Formula, Symmetry, Case, Functional, Remark, Surface energy γ [J/m2]
(100)-oriented Ga₂BAs₃ surface, No. 119, film 7.5 angstroms in thickness, MACE-MPA-0 (machine-learned potential), -, 0.5
Co-Ni compound CoNi₂, No. 141, "(001) slab, film 5.2 angstroms in thickness", PET-OMat-S (machine-learned potential), -, 2.6
hafnium titanium silicide HfTi₂Si₂, No. 127, "(100) slab, film 6.9 angstroms in thickness", HSE, doubtful: it includes the strain energy of another functional's geometry, 2.6
TiIrZnGa, F-43m, "(110) surface, 6.5 Å film", r²SCAN, -, 1.6
potassium vanadium chloride KVCl₆, No. 216, "(110) slab, film 10.2 angstroms in thickness", HSE, -, 0.0
Ca-Y-Au compound Ca₂YAu₃, No. 65, "(010) slab, film 15.2 angstroms in thickness", PET-OMAD-S (machine-learned potential), -, 0.6
platinum nickel germanide Pt₅NiGe₄, No. 38, "(010) slab, film 3.5 angstroms in thickness", GGA-PBEsol, -, 1.0
MnAl (manganese aluminum), No. 51, "(100) slab, film 8.5 angstroms in thickness", PET-OMat-S (machine-learned potential), -, 1.6
(112̄0)-oriented Hf₂N₂Se surface, No. 194, film 7.2 angstroms in thickness, r2SCAN+D3(BJ)-ATM, -, 1.6
Ti-Ta compound TiTa₂, No. 139, "(110) slab, film 13.9 angstroms in thickness", r²SCAN, -, 2.3
Mn-Fe-Ni compound MnFe₂Ni, No. 166, "(112̄0) slab, film 7.3 angstroms in thickness", r²SCAN, doubtful, 2.0
yttrium tin sulfide Y₅SnS₄, No. 87, "(100) slab, film 13.3 angstroms in thickness", GGA-PBEsol, -, 0.9
(010)-oriented Hf₃PTe₃ surface, No. 11, film 5.7 angstroms in thickness, vdW-DF-cx, doubtful: it includes the strain energy of another functional's geometry, 1.2
Mn-Fe-Co-Ni compound MnFe₂Co₈Ni, No. 35, "(010) slab, film 15.7 angstroms in thickness", MACE-MPA-0 (machine-learned potential), -, 2.7
Nb-V-Mn compound NbVMn₂, No. 123, "(110) slab, film 6.2 angstroms in thickness", SevenNet-0 (machine-learned potential), -, 2.6
(100)-oriented LaPdGeP surface, No. 129, film 12.5 angstroms in thickness, GGA-PBEsol, -, 1.3
AgBO2, C2/c, "(001) surface, 7.6 Å film", MACE-MPA-0 (machine-learned potential), -, 0.5
Mg-Pd-Sn compound MgPd₄Sn₂, No. 166, "(0001) slab, film 14.5 angstroms in thickness", GGA-PBEsol, -, 0.8
(311)-oriented L12 Ni₃In surface, -, film 6.7 angstroms in thickness, HISS, doubtful: it includes the strain energy of another functional's geometry, 0.7
scandium zinc gallium germanide Sc₃ZnGa₃Ge₂, No. 189, "(101̄0) slab, film 11.8 angstroms in thickness", GGA-PBEsol, -, 1.1
gallium aluminum phosphide GaAlP₂, No. 166, "(112̄0) slab, film 7.7 angstroms in thickness", r²SCAN, -, 1.0
Ca-Zn-Bi compound CaZn₂Bi₂, No. 164, "(112̄0) slab, film 9.1 angstroms in thickness", vdW-DF3-opt2, doubtful: it includes the strain energy of another functional's geometry, 0.5
K3NbO2S2, Fmm2, "(110) surface, 10.3 Å film", GGA-PBEsol, -, 0.3
cesium telluride Cs₂Te₃, No. 36, "(110) slab, film 13.7 angstroms in thickness", PET-OMat-S (machine-learned potential), -, 0.1